- LiMo2O4 (lithium molybdenum oxide) in Imma: r²SCAN+U density 5.24 g/cm³, energy above competing phases 33 meV/atom
- Sc2CoIn8 in P4/mmm: r2SCAN meta-GGA formation energy -0.29 eV per atom
- YSc3S6 in R-3: r²SCAN+rVV10 shear modulus 28 GPa, Young's modulus 75 GPa
- Cs-Ag-Cd compound Cs2AgCd in R3m: DFT (PBEsol) resistivity at 300 K of a square wire 8 nm wide 43.3 μΩ cm